Calculated properties

Experimentally, Al1 H4 Li1 (P21/c) has a formation enthalpy of -116.3 kJ/mol (298.15 K). r2SCANh predicts that Al1 H4 Li1 (Cmmm) has a formation energy of -0.23 eV/atom.
r2SCAN gives the Mn6 Mo1 N8 Re1(110) surface (F-43m) a surface energy of 1.46 J/m2.
r2SCAN+DMFT at 600 K with a fixed double counting gives Nb2Mn (Cmmm) (double counting: fixed, bands: r2scan, kelvin: 600) a magnetic ions' share of the states at the poorer edge of the gap by DMFT, taken as 0 if there is no gap or a wide band sets it of 0.00 %.
HSE06 gives Al1 As1 O4 (I-4) a calculated band gap of 6.64 eV.